{"formula": "YGG (Ga5O12Y3)", "xc": "DFT-r2SCAN", "bulk modulus K [GPa]": 175, "observed": "bulk modulus 175 GPa (garnet, single crystal, from measured elastic constants, Brillouin scattering)"}